Simulation summary

When a (110) film of MgIr8 (about 12 Å thick ({100} on the underlying cubic axes)) is calculated with r²SCAN, the density of states within about 0.2 eV of the Fermi energy is 1.058 states/eV per atom. We ran HSE on a (001) film of ZrGa₂Al₃ (film thickness ~12 Å, plane indexed on the ordered lattice) and found that its density of states within about 0.2 eV of the Fermi energy is 0.270 states/eV per atom. We ran r²SCAN-L on a PdAg₃(101̄0) slab (P6₃/mmc, No. 194) (9.8-Å-thick slab) (remark: doubtful) and found that its density of states within about 0.2 eV of the Fermi energy is 0.338 states/eV per atom. When GaGe₂Bi (I4̄2d, No. 122) is calculated with GGA-PBEsol, the density of states within about 0.2 eV of the Fermi energy is 0.112 states/eV per atom, the G_H is 26.60 GPa, the Young's modulus (Voigt–Reuss–Hill average) is 68.05 GPa, the second-order elastic constant C11 is 75.86 GPa, the second-order elastic constant C12 is 38.82 GPa and the second-order elastic constant C13 is 38.65 GPa. We ran GGA-PBEsol on a Ca₃Pt₄Ga₂(010) slab (C2/m, No. 12) (6.4-Å-thick slab) (remark: doubtful) and found that its density of states within about 0.2 eV of the Fermi energy is 0.447 states/eV per atom. When BaLaPd₂Ga₂ (P3̄m1, No. 164) is calculated with HSE, the density of states within about 0.2 eV of the Fermi energy is 0.569 states/eV per atom. When SrAl₂H₂ (P3̄m1, No. 164) is calculated with GGA-PBEsol, the density of states within about 0.2 eV of the Fermi energy is 0.057 states/eV per atom. When the (001) surface of Ti8C2N (C2/m) (13.4 Å film) is calculated with r²SCAN, the density of states within about 0.2 eV of the Fermi energy is 0.871 states/eV per atom. When a Mg₃Y₂Au₄(101̄0) slab (P3̄m1, No. 164) (16.4-Å-thick slab) is calculated with r²SCAN+D3(BJ) (remark: doubtful: the cells may differ in a second way, such as a distortion that only some of them made, so their differences needn't come from the stated change), the density of states within about 0.2 eV of the Fermi energy is 0.479 states/eV per atom. When a Mg₂Au₄AgAl(112̄0) slab (R3̄m, No. 166) (11.4-Å-thick slab) is calculated with HSEsol, the density of states within about 0.2 eV of the Fermi energy is 0.262 states/eV per atom. When GeSiC2 (Ama2) is calculated with r²SCAN, the density of states within about 0.2 eV of the Fermi energy is 0.258 states/eV per atom. When a (001) film of Ir2Rh (about 11 Å thick, with Ag for the outermost Rh) is calculated with v2-sregTM, the density of states within about 0.2 eV of the Fermi energy is 1.282 states/eV per atom. We ran DFT-LDA on the (100) surface of In4SbSe3 (I4/mmm) (8.8 Å film) and found that its density of states within about 0.2 eV of the Fermi energy is 0.355 states/eV per atom. When an IrNi₅(010) slab (Amm2, No. 38) (3.8-Å-thick slab) is calculated with DFT-LDA, the density of states within about 0.2 eV of the Fermi energy is 1.899 states/eV per atom, the near-E_F spin polarization is -50.02 % and the maximum local spin moment is 0.952 Bohr magnetons. When an IrGaGe₂(001) slab (Cmcm, No. 63) (11.7-Å-thick slab) is calculated with GGA-PBEsol, the density of states within about 0.2 eV of the Fermi energy is 0.328 states/eV per atom. When a CaYRh₄Sn₂(112̄0) slab (P6̄m2, No. 187) (4.4-Å-thick slab) is calculated with GGA-PBEsol, the density of states within about 0.2 eV of the Fermi energy is 0.957 states/eV per atom. When a Hf₄SnC₂Se(112̄0) slab (P6̄m2, No. 187) (5.0-Å-thick slab) is calculated with GGA-PBEsol, the density of states within about 0.2 eV of the Fermi energy is 0.653 states/eV per atom. We ran r²SCAN+SOC on a ScZr₄In(010) slab (Cmmm, No. 65) (14.1-Å-thick slab) and found that its density of states within about 0.2 eV of the Fermi energy is 1.498 states/eV per atom. When a TaW₅Mo(100) slab (Fmm2, No. 42) (7.9-Å-thick slab) is calculated with r²SCAN+SOC, the density of states within about 0.2 eV of the Fermi energy is 0.766 states/eV per atom. We ran GGA-PBEsol on Ni3Ge (Pmmn) and found that its density of states within about 0.2 eV of the Fermi energy is 0.649 states/eV per atom. We ran GGA-PBEsol on a BaCoO₃(100) slab (Cmcm, No. 63) (5.7-Å-thick slab) and found that its density of states within about 0.2 eV of the Fermi energy is 0.818 states/eV per atom, its near-E_F spin polarization is -39.73 % and its maximum local spin moment is 1.415 Bohr magnetons. When a Hf₄VN₄(110) slab (I4/m, No. 87) (9.8-Å-thick slab) is calculated with GGA-PBEsol, the density of states within about 0.2 eV of the Fermi energy is 0.476 states/eV per atom. We ran r²SCAN on a HfNb₂Ga₂(100) slab (P4/mbm, No. 127) (14.0-Å-thick slab) and found that its density of states within about 0.2 eV of the Fermi energy is 0.851 states/eV per atom. We ran GGA-PBEsol on a Hf₆AuAs₂(101̄0) slab (P6̄2m, No. 189) (19.3-Å-thick slab) and found that its density of states within about 0.2 eV of the Fermi energy is 0.796 states/eV per atom.